[binary-encounter-Bethe (BEB) theory on Hartree-Fock orbitals with an ωB97M-V threshold] gaseous SnH2(PMe3), name: dihydrido(trimethylphosphine)tin (remark: not checked against measurements): electron-impact ionization rate constant (Maxwellian EEDF, Te = 2 eV) = 1.5e-15 m³/s, electron-impact ionization rate constant (Maxwellian EEDF, Te = 3 eV) = 8e-15 m³/s, electron-impact ionization rate constant (Maxwellian EEDF, Te = 5 eV) = 3.7e-14 m³/s, electron-impact ionization rate constant (Maxwellian EEDF, Te = 10 eV) = 1.5e-13 m³/s
[binary-encounter-Bethe (BEB) theory on Hartree-Fock orbitals with an ωB97M-V threshold] gaseous Hf(iPr)(OMe)3, name: isopropyltrimethoxohafnium (remark: not checked against measurements; Hartree-Fock's electronic state may differ from DFT's): electron-impact ionization rate constant (Maxwellian EEDF, Te = 2 eV) = 6.2e-16 m³/s, electron-impact ionization rate constant (Maxwellian EEDF, Te = 3 eV) = 4.6e-15 m³/s, electron-impact ionization rate constant (Maxwellian EEDF, Te = 5 eV) = 3e-14 m³/s, electron-impact ionization rate constant (Maxwellian EEDF, Te = 10 eV) = 1.6e-13 m³/s
[binary-encounter-Bethe (BEB) theory on Hartree-Fock orbitals with an ωB97M-V threshold] gaseous GaMe(tBu), name: (tert-butyl)(methyl)gallium (remark: not checked against measurements): electron-impact ionization rate constant (Maxwellian EEDF, Te = 2 eV) = 9.3e-16 m³/s, electron-impact ionization rate constant (Maxwellian EEDF, Te = 3 eV) = 5e-15 m³/s, electron-impact ionization rate constant (Maxwellian EEDF, Te = 5 eV) = 2.6e-14 m³/s, electron-impact ionization rate constant (Maxwellian EEDF, Te = 10 eV) = 1.2e-13 m³/s
[binary-encounter-Bethe (BEB) theory on Hartree-Fock orbitals with an ωB97M-V threshold] gaseous ZnCl2(NCMe), name: (acetonitrile)dichlorozinc (remark: not checked against measurements): electron-impact ionization rate constant (Maxwellian EEDF, Te = 2 eV) = 3.5e-16 m³/s, electron-impact ionization rate constant (Maxwellian EEDF, Te = 3 eV) = 3e-15 m³/s, electron-impact ionization rate constant (Maxwellian EEDF, Te = 5 eV) = 2e-14 m³/s, electron-impact ionization rate constant (Maxwellian EEDF, Te = 10 eV) = 1e-13 m³/s
[binary-encounter-Bethe (BEB) theory on Hartree-Fock orbitals with an ωB97M-V threshold] gaseous ReO3H, name: hydridotrioxorhenium (remark: not checked against measurements; Hartree-Fock's electronic state may differ from DFT's): electron-impact ionization rate constant (Maxwellian EEDF, Te = 2 eV) = 3.6e-17 m³/s, electron-impact ionization rate constant (Maxwellian EEDF, Te = 3 eV) = 5.1e-16 m³/s, electron-impact ionization rate constant (Maxwellian EEDF, Te = 5 eV) = 5.2e-15 m³/s, electron-impact ionization rate constant (Maxwellian EEDF, Te = 10 eV) = 3.7e-14 m³/s
[binary-encounter-Bethe (BEB) theory on Hartree-Fock orbitals with an ωB97M-V threshold] gaseous ZrCl3(NCO), name: trichloro(isocyanato)zirconium (remark: not checked against measurements; Hartree-Fock's electronic state may differ from DFT's): electron-impact ionization rate constant (Maxwellian EEDF, Te = 2 eV) = 1.8e-16 m³/s, electron-impact ionization rate constant (Maxwellian EEDF, Te = 3 eV) = 2e-15 m³/s, electron-impact ionization rate constant (Maxwellian EEDF, Te = 5 eV) = 1.6e-14 m³/s, electron-impact ionization rate constant (Maxwellian EEDF, Te = 10 eV) = 9.9e-14 m³/s
[binary-encounter-Bethe (BEB) theory on Hartree-Fock orbitals with an ωB97M-V threshold] gaseous GaMe(NHtBu), name: (tert-butylamido)(methyl)gallium (remark: not checked against measurements): electron-impact ionization rate constant (Maxwellian EEDF, Te = 2 eV) = 7.2e-16 m³/s, electron-impact ionization rate constant (Maxwellian EEDF, Te = 3 eV) = 4.5e-15 m³/s, electron-impact ionization rate constant (Maxwellian EEDF, Te = 5 eV) = 2.6e-14 m³/s, electron-impact ionization rate constant (Maxwellian EEDF, Te = 10 eV) = 1.3e-13 m³/s
[binary-encounter-Bethe (BEB) theory on Hartree-Fock orbitals with an ωB97M-V threshold] gaseous CoH2, name: cobalt dihydride (remark: not checked against measurements; its ionization threshold is unsure; Hartree-Fock's electronic state may differ from DFT's): electron-impact ionization rate constant (Maxwellian EEDF, Te = 2 eV) = 1.6e-16 m³/s, electron-impact ionization rate constant (Maxwellian EEDF, Te = 3 eV) = 1.3e-15 m³/s, electron-impact ionization rate constant (Maxwellian EEDF, Te = 5 eV) = 7.6e-15 m³/s, electron-impact ionization rate constant (Maxwellian EEDF, Te = 10 eV) = 3.5e-14 m³/s